{"formula": "In4SbP3", "sg": "P-43m", "xc": "DFT (PBEsol)", "GH [GPa]": 27.11, "Hill Young's modulus EH [GPa]": 70.39, "frequency of the highest optical mode at Γ in the computed cell [cm^-1]": 295.4, "mixing energy relative to InP and InSb in the F-43m structure [meV/atom]": 41.50, "Hill-averaged Poisson ratio": 0.298, "Vickers hardness HV from an empirical formula [GPa]": 4.093}
{"formula": "MnS2", "sg": "P63mc", "case": "sheet, 2 layers", "xc": "rev-vdW-DF2", "total magnetic moment per atom [μ_B/atom]": 0.93}
{"formula": "Sr2O5I", "sg": "C2", "xc": "DFT (PBEsol)", "calculated electronic band gap [eV]": 0.00}
{"formula": "SrAg8Ga4", "sg": "C2/m", "case": "neutral silver vacancy (14-fold site), supercell size: 26 atoms", "xc": "r2SCAN meta-GGA", "density of electronic states g(E) within roughly 0.4 eV on either side of the Fermi level [states/eV per atom]": 0.300}
{"formula": "ScRu2P2", "sg": "I4/mmm", "xc": "PET-OMat-S (machine-learned potential)", "E_form [eV/atom]": -0.95}
{"formula": "rutile-type IrO2", "case": "lead dopant on an iridium site, 1 out of 8", "xc": "r2SCAN meta-GGA", "density of electronic states g(E) within roughly 0.4 eV on either side of the Fermi level [states/eV per atom]": 0.459}
{"formula": "Cu3AlS4", "sg": "I-42m", "case": "neutral copper vacancy (site 2 of 2), supercell size: 40 atoms", "xc": "PBEsol+DMFT", "largest long-lived d-shell local moment in the paramagnetic state [μ_B]": 0.042, "largest instantaneous d-electron local moment [μ_B]": 0.515}
{"formula": "rock-salt ScN", "sg": "Fm-3m", "case": "Ge substituting for Sc, 1 in 27", "xc": "DFT (PBEsol)", "density of electronic states g(E) within roughly 0.4 eV on either side of the Fermi level [states/eV per atom]": 0.069}
{"formula": "NiCu2", "sg": "P-3m1", "xc": "r2SCAN meta-GGA", "density of electronic states g(E) within roughly 0.4 eV on either side of the Fermi level [states/eV per atom]": 0.645}
{"formula": "BeCd2O3", "sg": "Cmc21", "xc": "HSE06 hybrid DFT", "E_form [eV/atom]": -1.59}
{"formula": "Sn5BiSb4", "sg": "Fmmm", "case": "indium dopant on a tin site (next to 1 Bi and 5 Sb), 1 out of 15", "xc": "PET-MAD-S 1.6 (machine-learned potential)", "remark": "doubtful: it relaxed to a cell whose proportions differ from the given one's by over 8%", "energy of substitution [eV]": -0.76}
{"formula": "Sr2Au3Ga", "sg": "Pmm2", "xc": "r2SCAN meta-GGA", "density of electronic states g(E) within roughly 0.4 eV on either side of the Fermi level [states/eV per atom]": 0.498}
{"formula": "Cs2BaCd2O4", "sg": "C2/m", "xc": "r2SCAN meta-GGA", "cell volume per atom [Å3/atom]": 22.6}
{"formula": "TiTaAl4", "sg": "Cmcm", "xc": "r2SCAN meta-GGA", "density of electronic states g(E) within roughly 0.4 eV on either side of the Fermi level [states/eV per atom]": 0.413}
{"formula": "Ti2Nb2CN3(110) surface", "sg": "P4/mmm", "case": "slab thickness = 8.6 Å", "xc": "r2SCAN meta-GGA", "mean nearest-neighbour (NN) spacing [Å]": 2.109, "film thickness (nucleus to nucleus) [Å]": 6.794, "shortest interatomic contact [Å]": 2.005}
{"formula": "CrTi2NbN4", "sg": "P2/m", "xc": "DFT (PBEsol)", "cell volume per atom [Å3/atom]": 9.4}
{"formula": "hcp Ba(0001) surface", "case": "slab thickness = 7.1 Å", "experimental value": "Ba (bcc, Im-3m): work function 2.5 eV (photoelectric)", "xc": "MS-PBEl", "E_vac − EF [eV]": 2.19}
{"formula": "Y6Ru5Ag(001) surface", "sg": "Immm", "case": "slab thickness = 21.5 Å", "xc": "r²SCAN+D3(BJ)+SOC", "density of electronic states g(E) within roughly 0.2 eV on either side of the Fermi level [states/eV per atom]": 0.630}
{"formula": "Mg3CdZn4S8", "sg": "P3m1", "case": "neutral antisite cadmium on the zinc sublattice (site 4 of 4), 64-atom supercell, referenced to the pure elements", "xc": "r2SCAN meta-GGA", "formation energy [eV]": 0.35}
{"formula": "Ca2Pt3AuGe4", "sg": "C222", "case": "indium dopant on a germanium site (site 1 of 3), 1 out of 12", "xc": "BEEF-vdW", "density of electronic states g(E) within roughly 0.4 eV on either side of the Fermi level [states/eV per atom]": 0.439}
{"formula": "MgLu2Ge2", "sg": "P4/mbm", "case": "(100) surface, 7.1 Å film", "xc": "BEEF-vdW", "E_vac − EF [eV]": 3.46}
{"formula": "Cu3SbTe4", "sg": "I-42m", "xc": "PET-OMAD-S (machine-learned potential)", "cell volume per atom [Å3/atom]": 27.4}
{"formula": "Ba3Ti2PbO9", "sg": "Amm2", "case": "neutral barium vacancy (site 1 of 2), supercell size: 30 atoms", "xc": "DD-RSH-CAM", "remark": "doubtful: the moment doesn't fit the electron count, so bands are partly filled on this k-mesh", "calculated largest Eg near the Fermi energy [eV]": 0.828, "calculated gap between the highest occupied and lowest unoccupied levels [eV]": 0.000, "total spin magnetic moment of the cell [μ_B]": 1.5, "largest single-site spin moment (m_max) [μ_B]": 0.631}
{"formula": "CaNbB4(11-20) surface", "sg": "P6/mmm", "case": "slab thickness = 7.7 Å", "xc": "HSE12s", "remark": "doubtful: it includes the strain energy of another functional's geometry", "surface formation energy [J/m^2]": 2.66}
{"formula": "VWAs8", "sg": "C2", "xc": "r2SCAN meta-GGA", "density [g cm⁻³]": 7.076, "mean nearest-neighbour (NN) spacing [Å]": 2.447, "lattice constant a [Å]": 5.703, "lattice constant b [Å]": 11.75, "c lattice constant [Å]": 6.231, "lattice angle β of the conventional cell [deg]": 110.4}
{"formula": "Ca2Bi3", "sg": "C2/m", "case": "(110) surface, 12.0 Å film", "xc": "DFT-LDA", "density of electronic states g(E) within roughly 0.2 eV on either side of the Fermi level [states/eV per atom]": 0.519}
{"formula": "Co8Ni", "sg": "I4/mmm", "case": "neutral H interstitial, 27-atom cell", "xc": "DFT (PBEsol)", "largest displacement magnitude among host-lattice atoms [Å]": 0.038}
{"formula": "Sc2AlN3(100) surface", "sg": "P2_1/m", "case": "slab thickness = 5.3 Å", "xc": "r²SCAN+D3(BJ)", "surface formation energy [J/m^2]": 4.07}
{"formula": "HfS2", "sg": "Fd-3m", "experimental value": "HfS2 (hexagonal, P-3m1): density 6.03 g/cm³ (theoretical density)", "xc": "r2SCAN meta-GGA", "density [g cm⁻³]": 5.850, "mean nearest-neighbour (NN) spacing [Å]": 2.543, "lattice constant a [Å]": 10.33, "average distance d_avg from Hf to the 6 nearest atoms [Å]": 2.543}
{"formula": "HfSHBr", "case": "indium dopant on a hafnium site in a sheet, 1 out of 9", "xc": "r2SCAN meta-GGA", "remark": "doubtful", "total spin magnetic moment of the cell [μ_B]": 0.500, "largest single-site spin moment (m_max) [μ_B]": 0.035}
{"formula": "Ti2WCo3Ge3", "sg": "Amm2", "xc": "r2SCAN meta-GGA", "remark": "doubtful", "cell volume per atom [Å3/atom]": 13.4}
{"formula": "TaNb5Ru6", "sg": "Immm", "xc": "MACE-MPA-0 (machine-learned potential)", "E_form [eV/atom]": -0.28}